Calculated properties

Calculations on a freestanding sheet of ordered MoS1.5Se0.5 (space group Pmn2_1) (thickness of 2 layers) with DFT-LDA (remark: doubtful) yield an ionization energy of 5.90 eV.
Calculations on the (001) surface of ZnAs (space group Pbca) (7.6 Å film) with GGA-PBE yield an ionization energy of 4.73 eV.
Calculations on the (001) surface plane of PbI2 (plumbous iodide) (space group P4_2/mnm) (slab thickness = 4.7 Å) with GGA-PBE yield an ionization energy of 6.11 eV.
Calculations on a freestanding sheet of ordered SnS1.5Se0.5 (space group Cm) (1L nanosheet) with DFT-LDA (remark: doubtful) yield an ionization energy of 6.34 eV.
With r²SCAN, we obtain for the (0001) surface plane of CaMg2Bi2 (space group P-3m1) (slab thickness = 15.2 Å) an ionization energy of 3.90 eV.
Calculations on the (001) surface of Li2TiF6 (space group P42/mnm) (4.5 Å film) with r²SCAN yield an ionization energy of 8.89 eV.
With RPBE, we obtain for the (010) surface plane of ordered Hf0.5Zr0.5O2 (space group Pmmn) (slab thickness = 7.2 Å) an ionization energy of 5.82 eV.
With GGA-PBE, we obtain for the (001) surface plane of K2SnTe3 (space group Cmce) (slab thickness = 4.4 Å) an ionization energy of 5.39 eV.
With r²SCAN, we obtain for the (110) surface plane of chalcopyrite cadmium silicon diarsenide (slab thickness = 4.2 Å) an ionization energy of 5.61 eV.
With rVV10, we obtain for the (110) surface plane of rocksalt lead monoselenide (slab thickness = 4.4 Å) an ionization energy of 4.89 eV.
With GGA-PBE, we obtain for a freestanding sheet of ordered HfS0.75Se1.25 an ionization energy of 5.71 eV.
With r²SCAN, we obtain for S substituting for I in a sheet of CdI2 (under +1% of biaxial strain in its plane, 12.5% S) (remark: doubtful) an ionization energy of 6.53 eV.
Calculations on the (110) surface plane of CaAl2C2 (space group P2/m) (slab thickness = 5.0 Å) with GGA-PBE yield an ionization energy of 3.24 eV.
Calculations on the (001) surface plane of NaCl-type holmium(III) nitride (slab thickness = 4.8 Å) with GGA-PBEsol yield an ionization energy of 2.55 eV.
Calculations on the (11-20) surface plane of ordered In0.25Ga0.5Sc0.25N (space group P3m1) (slab thickness = 6.7 Å) with GGA-PBEsol yield an ionization energy of 5.09 eV.
With GGA-PBE, we obtain for the (11-20) surface plane of ordered Sr0.5Ca0.5Br2 (space group R-3m) (slab thickness = 5.2 Å) an ionization energy of 6.22 eV.